DFT results

Crystal; Space group; Method; Remark; Enthalpy of mixing ΔH_mix from the Pm end members In2Ga2As3Sb and In2Al2As3Sb [meV per atom]
ordered In0.5Al0.25Ga0.25As0.75Sb0.25; Pm; r2SCAN meta-GGA; doubtful: it includes the strain energy of another functional's geometry; -3.378